Computed values

single Ti atom adsorbed at an A-type, square-microfaceted step of Ag(111) / transition-state theory on RPBE with r²SCAN+rVV10's prefactor (remark: the same calculation in r2SCAN+rVV10 missed its lab check on barriers; the adatom is metastable, as it's lower once it enters or rearranges the surface; only a scale, as the barrier is under 3 kT) / Γ_hop per path on the terrace at 25 °C: 4.5e+11 s⁻¹ / Γ_hop per path on the terrace at 100 °C: 6e+11 s⁻¹ / Γ_hop per path on the terrace at 250 °C: 8.2e+11 s⁻¹ / Γ_hop per path on the terrace at 400 °C: 9.7e+11 s⁻¹